| Crystal | Symmetry | Case | Method | Remark | Principal ¹¹⁹Sn hyperfine value (smallest in size) [MHz] | Principal ¹¹⁹Sn hyperfine value (middle in size) [MHz] | Principal ¹¹⁹Sn hyperfine value (largest in size) [MHz] |
|---|---|---|---|---|---|---|---|
| rutile SnO2 | P42/mnm | vanadium (V, which isn't a vacancy) on Sn's site, charge 0, spin 1/2, about D2h symmetry, nucleus: Sn with 6 O at 2.05 to 2.10 Å, 3.69 Å from the atom with the most spin, mean of 4 alike | HSE06 hybrid DFT | the isotropic part lacks core polarization | -16.4 | -16.5 | -18.0 |